Calculated properties

## monoclinic hafnium oxide in P21/c, C at the O position (CO), on O bonded to 3 Hf at 2.08 Å on average, magnetization 1 μB per cell at charge +3 and 0 μB per cell at charge +2
DD-r²SCAN results
remark: it has rearranged away from the named sites; one charge is never the lowest (negative U); the spin is unsure; such barriers missed their lab check, and real ones can be far lower
height of the crossing point above the initial-state minimum in the configuration coordinate diagram, electron capture at q = +3: 1.10 eV
Marcus electron-capture barrier, q = +3: 0.74 eV